DFT (r2SCAN) run on YbMg₂ in P6₃/mmc finished: magnetic moment per atom = 0.00 μB per atom
r2SCAN+D3 run on BeCH₄I₂ in Ama2 finished: density = 3.03 g/cm^3, energy above the lowest-energy combination of other phases = 10 meV per atom
DFT (r2SCAN) run on LiWSiN₃ in P6₃mc finished: cell volume per atom = 9.7 Å³ per atom
hybrid DFT (HSE06) run on NaIn(CO₃)₂ in C2/c finished: electronic dielectric constant = 2.61, frequency of the lowest-lying optic mode at the zone centre = 80 cm^-1, top of the phonon spectrum at Γ with the LO–TO correction applied = 1663 cm^-1